Calculated properties

We ran r²SCAN on the (100) surface of Ba8Au2P (C2/m) (6.6 Å film) and found that its E_vac − EF is 2.51 eV.
We ran GGA-PBEsol on CsRu2AsP (Cmcm) and found that its bulk modulus is 45 GPa.
We ran LDA on the (110) surface of ZrRuSb (F-43m) (19.9 Å film) and found that its E_vac − EF is 4.22 eV.
When a neutral vanadium antisite on the manganese site in Cr1 Ge1 Mn1 V1 (F-43m, no. 216) (32-atom simulation cell) is calculated with GGA-PBEsol, the density of electronic states g(E) within roughly 0.4 eV on either side of the Fermi level is 0.851 states/eV per atom, the spin polarisation in the vicinity of the Fermi level is -34.00 %, the net magnetic moment of the simulation cell (spin only) is 10.5 μB and the maximum spin magnetic moment on a single atom is 1.083 μB.
When the (001) surface of scheelite LiYF4 (t_film = 10.7 Å) is calculated with optB88-vdW, the ionization energy is 9.04 eV.
We ran LDA on In1 Nb1 O4 (P2/c, no. 13) (remark: doubtful: it includes the strain energy of another functional's geometry) and found that its heat of formation is -2.61 eV/atom.
We ran GGA-PBEsol on LaPu2B6C3 (R-3m) (remark: not the ground state) and found that its ρ_calc is 8.828 g/cm³, its nearest-neighbor distance averaged over all atoms is 1.750 Å, its unit cell dimension a is 6.562 Å, its c-axis lattice parameter is 11.02 Å, its mean interatomic distance between plutonium and its 6 nearest neighbouring atoms is 2.610 Å and its mean interatomic distance between lanthanum and its 6 nearest neighbouring atoms is 2.638 Å.
When the (110) surface of Mo4 Ni1 Ta5 (P4/mmm, no. 123) (t_film = 4.5 Å) is calculated with BEEF-vdW, the density of electronic states g(E) within roughly 0.2 eV on either side of the Fermi level is 1.115 states/eV per atom.
When an iron substitutional on cobalt in Co1 Mg4 (C2/c, no. 15) (sublattice concentration 1/6) is calculated with HSE06, the density of electronic states g(E) within roughly 0.4 eV on either side of the Fermi level is 0.330 states/eV per atom, the spin polarisation in the vicinity of the Fermi level is -11.66 %, the net magnetic moment of the simulation cell (spin only) is 9.928 μB and the maximum spin magnetic moment on a single atom is 2.781 μB.
We ran r²SCAN on the (100) surface of Al1 Hf1 Ir2 Sr1 (I-4m2, no. 119) (t_film = 17.0 Å) and found that its nearest-neighbor distance averaged over all atoms is 2.701 Å, its slab thickness between the outermost nuclei is 14.98 Å and its smallest interatomic separation is 2.482 Å.
When the (001) surface of Ga1 Ni1 O3 (R-3, no. 148) (t_film = 8.8 Å) is calculated with GGA-PBEsol, the specific surface energy is 0.95 J/m^2.
We ran r²SCAN on a vanadium substitutional on tin in β-NaFeO2-type MgSnN2 (sublattice concentration 1/8) and found that its unit cell dimension a is 5.885 Å, its b lattice parameter is 6.844 Å, its c-axis lattice parameter is 5.438 Å, its avg. dopant–NN distance (4 neighbors) is 1.892 Å and its relative change in volume per atom is -1.686 %.